PBEsol run on antipolar o-Hf0.75Zr0.25O2 (Pbca) with 12.5% Al cation substitution compensated by 3.12% vacancies on the O sublattice, zero pressure, one Hf21Zr7Al4O62 SQS (remark: not checked against measurements) finished: energy relative to the polar o-phase (Pca2_1) = 0.2 meV per formula unit
r²SCAN+rVV10 run on tetragonal polymorph of Hf0.5Zr0.5O2 (P42/nmc) with 3.12% of its cation sites taken by Al and 3.12% by P, zero pressure, one Hf15Zr15AlPO64 SQS (remark: this method missed its lab check; the tetragonal cell is distorted, and is tetragonal only on average) finished: energy relative to the polar o-phase (Pca2_1) = -30.1 meV per formula unit
r2SCAN run on ZrO2 in the tetragonal P42/nmc structure with Na replacing 6.25% of the cations, charge-balanced by vacancies on 4.69% of the O sites, zero pressure, one Zr30Na2O61 SQS (remark: the same calculation in r2SCAN+rVV10 missed its lab check; the tetragonal cell has distorted in this method) finished: energy relative to the polar o-phase (Pca2_1) = -47.7 meV per formula unit
r²SCAN+rVV10 run on (V, N)-codoped ZrO2 in the antipolar Pbca structure (6.25% cation and 3.12% anion substitution, respectively), zero pressure, one Zr30V2O62N2 SQS (remark: not checked against measurements) finished: energy relative to the polar o-phase (Pca2_1) = -1.3 meV per formula unit
LDA run on Tm-doped m-HfO2 (P21/c), 6.25 cat% Tm, with 1.56% compensating O vacancies, zero pressure, one Hf30Tm2O63 SQS (remark: not checked against measurements) finished: energy relative to the polar o-phase (Pca2_1) = -41.0 meV per formula unit
HSE06 on r²SCAN+rVV10 geometries run on non-polar orthorhombic (Pbcn) HfO2 with La on 6.25% of the cation sites and V on 6.25% of the cation sites, stress-free, one quasi-random Hf28La2V2O64 cell (remark: not checked against measurements) finished: energy relative to the polar o-phase (Pca2_1) = -21.9 meV per formula unit
LDA run on Y,Ge-codoped t-ZrO2 (P42/nmc) with 12.5% Y and 6.25% Ge on the cation sublattice and 3.12% of O sites vacant for charge compensation, zero pressure, one Zr26Y4Ge2O62 SQS (remark: the same calculation in r2SCAN+rVV10 missed its lab check; the polar phase is strongly distorted) finished: energy relative to the polar o-phase (Pca2_1) = -66.4 meV per formula unit
r2SCAN run on antipolar o-Hf0.75Zr0.25O2 (Pbca) with 6.25% Ba cation substitution compensated by 3.12% vacancies on the O sublattice, zero pressure, one Hf23Zr7Ba2O62 SQS (remark: not checked against measurements) finished: energy relative to the polar o-phase (Pca2_1) = -27.0 meV per formula unit